We ran HSE06-D3(BJ)//r2SCAN+rVV10 with a CCSD(T) cluster correction on the etch step (*Si)GeH2(OH) + H2O(g) → *SiH + GeH2(OH)2(g) (H2O breaking the last Ge-Si back bond) on Si(111) surface with each topmost Si atom bonded to one H atom (supercell cross-section 1.15 nm²) (remark: r2SCAN+rVV10 missed its lab check on barriers; the reference surface relaxed to a lower form) and found that its Ea (from the adsorbed state) is 1.99 eV, its transition-state energy minus the sum of the isolated reactant energies is 1.66 eV and its energy barrier for the back reaction from the adsorbed product complex is 1.70 eV.
When the reaction GeH4(g) + Cl* → H* + GeH3Cl(g) (exchange with a surface group; the two bonds swap partners) at a surface Ge atom next to Si on chlorine-terminated Si(001)-2×1 surface (periodic surface cell, 2.36 nm²) is calculated with RPBE//r2SCAN+rVV10 (remark: not checked against measurements), the Ea from the adsorbed state is 1.97 eV, the ΔE‡ measured from the infinitely separated reactants is 2.05 eV, the reverse barrier height with respect to the products in their adsorbed state is 1.19 eV and the overall energy barrier including desorption (largest rise from any state to a later one) is 2.05 eV.